DFT results

crystal  space group  case  functional  d(Ba–F) of the most stretched bond at tensile strain ε = 0% [Å]  d(Ba–F) of the most stretched bond at tensile strain ε = 1% [Å]  d(Ba–F) of the most stretched bond at tensile strain ε = 2.5% [Å]  d(Ba–F) of the most stretched bond at tensile strain ε = 5% [Å]  d(Ba–F) of the most stretched bond at tensile strain ε = 7.5% [Å]  d(Ba–F) of the most stretched bond at tensile strain ε = 10% [Å]
BaF2  Fm-3m  cubic fluorite phase, [110] tensile loading, zero lateral and shear stresses  r2SCAN  2.682  2.693  2.709  2.740  2.775  2.814